HSE06 on r2SCAN geometries predicts that a Zn atom (bonded to 4 O; 3.44 Å from the defect) at interstitial H (charge -1; as H on metal; nearest metals In at 1.8 Å, In at 1.9 Å, Ga at 3.1 Å, Ga at 3.2 Å and Zn at 3.4 Å) in non-crystalline InGaZnO4 (remark: such values missed their lab check; a learned potential made the glass; usually not the lowest form at this charge; includes a lasting rearrangement of the glass; the sign means little, as η is near 1) has a ⁶⁷Zn quadrupolar coupling constant C_Q of -26.4 MHz.